Computed values

Q: What does DFT (r2SCAN) give for F3LaMg2O3Sr(100) surface [Pmc21]?
A: The surface energy is 0.9 J/m².

Task: estimate the DFT (r2SCAN) result for ordered In0.5Ga0.5N(010) surface [Pna21].
Answer: surface energy 1.7 J/m²

Task: estimate the r²SCAN+U result for AlFeLa2O6(01-15) surface [R-3].
Answer: surface energy 1.5 J/m²

Task: estimate the DFT (r2SCAN) result for the (001) surface of Mn4GeSb [P4mm].
Answer: surface energy 0.7 J/m²

Task: estimate the DFT (r2SCAN) result for AlGeRh(110) surface [F-43m].
Answer: surface energy 1.3 J/m²

Q: What does r²SCAN+rVV10 give for SiTh(001) surface [Cmcm]?
A: The surface energy is 1.4 J/m².

Task: estimate the DFT (r2SCAN) result for the (10-1) surface of Zr2GeSeS4 [P21/m].
Answer: surface energy 0.1 J/m²

Q: What does r²SCAN+rVV10 give for H6Na8O8(-111) surface [P-1]?
A: The surface energy is 0.3 J/m².